r2SCAN with HSE06 band edges predicts that substitutional Al on the Mg site in Sr₂MgGe₂O₇ in No. 113 has an unpaired electron count at charge +1 of 0.00, an unpaired electron count at charge 0 of 1 and an unpaired electron count at charge -1 of 0.00.

r2SCAN with HSE06 band edges predicts that an Au-on-Ba antisite defect in Ba₄AgAuO₆ in No. 63 (Wyckoff position 8g (0.15, 0.93, 0.25)) (remark: further charges may be stable) has an unpaired electron count at charge +1 of 0.00, an unpaired electron count at charge 0 of 1, an unpaired electron count at charge -1 of 0.00 and an unpaired electron count at charge -3 of 0.00.

r2SCAN with HSE06 band edges predicts that a Ca-on-Pt antisite defect in Ca₂Pt₃O₈ in No. 166 (remark: further charges may be stable) has an unpaired electron count at charge -1 of 1 and an unpaired electron count at charge -2 of 0.00.

r2SCAN with HSE06 band edges predicts that substitutional C on the N site in Ca₅Si₂N₆ in No. 12 (Wyckoff site 4i, x = 0.36, y = 0, z = 0.07) has an unpaired electron count at charge +1 of 0.00, an unpaired electron count at charge 0 of 1 and an unpaired electron count at charge -1 of 0.00.